First-principles data

[GGA-PBEsol] hexagonal Y₃CuGa₂Al₃ (#189): ΔE_f = -0.64 eV per atom
[GW (G₀W₀@r²SCAN)] Ba2GeP2 (P21/c), Sn substituting for Ge, 1 in 8: theoretical largest gap near E_F = 1.111 eV, theoretical energy gap between occupied and unoccupied states = 1.111 eV